First-principles data

| crystal | symmetry | case | functional | result |
|---|---|---|---|---|
| Rb2Cd2H4ClF | I4/mmm | - | r2SCAN | crystallographic density D_x 4.232 g cm⁻³; average nearest-neighbor distance 2.355 angstrom; unit-cell parameter a 5.885 angstrom; lattice parameter c 10.29 angstrom; average distance from the Cd site to its 5 nearest neighbors 2.154 angstrom |
| Cu2SiSe3 | Cmc21 | - | HSE06 | formation energy -0.42 eV/atom |
| ordered Ge0.5Si0.5O2 | Cmmm | - | HSE06 | calculated E_g 5.26 eV |
| HfNbSi | Ima2 | on the lattice of HfWSi | HSE06 | DOS within ~0.2 eV of E_F 0.464 states/eV per atom |